With HSE06 on r2SCAN geometries, we obtain for crystalline AlP (F-43m) containing 6.25 Zn_Al impurities per hundred Al sites (1.5×10²¹ cm⁻³) (periodic charge-neutral doping, pristine r2SCAN lattice constants, SOC not included) (remark: this method missed its lab check) a calculated change in the gap between the host-like VBM and CBM on doping of -0.075 eV. Calculations on the transition state in the aqueous oxidation of the Ge-Ge bond of GeH3-GeH3 (a cluster model of germanium) by H2O2 (3 further explicit waters, etchant at 1 mol/L, one-step oxidation; at this point: 2 Ge-O bonds form, Ge-Ge breaks and O-O breaks) with B3LYP-D4/C-PCM yield a r(Ge–Ge_leaving) of 2.537 angstrom, a magnitude of the imaginary vibrational frequency of 497 1/cm, a r(Ge–O, forming) of 2.409 angstrom and a ∠(forming bond, bond to LG) of 55 deg. Calculations on the reaction GeH3SiH3(g) → GeH2SiH3* + H* (dissociative adsorption) at the two atoms of one dimer (bare Si and bare Si) on otherwise Cl-covered Si(001)-2×1 (2.36 nm² cell) with HSE06-D3(BJ)//r2SCAN+rVV10 with a ωB97M-V cluster correction (remark: r2SCAN+rVV10 missed its lab check on barriers) yield an activation energy from the adsorbed state of 0.37 eV, a saddle-point energy relative to the reactant asymptote of -0.48 eV and an energy barrier in the reverse direction of 2.22 eV. Calculations on the step along [1-210] (that of faces tilted towards (10-10)) on the (10-11) surface of Co (P63/mmc) (unreconstructed, terrace ending in a close pair of planes, one layer high, from the vicinal (20-21) surface with terraces 8.0 Å wide, lowest-energy edge termination in PBEsol, whose least coordinated atom is Co with 8 neighbours) with RPBE on rescaled PBEsol geometries (remark: the same calculation in r2SCAN+rVV10 missed its lab check; depends on the convention for the terraces' area, here their perpendicular projection) yield a formation energy per step-edge period of 65 meV and a step energy per unit length of 26.0 meV/Å.